DFT results

InGaZnO4 in a low-density amorphous state at 4.75 g/cm³, In atom (bonded to 4 O at 2.02 to 2.10 Å), undefected host, quenched structure no. 4; LAK on r²SCAN geometries (remark: such values missed their lab check, which had only other elements; a learned potential made the glass); C_Q(¹¹⁵In) 332 MHz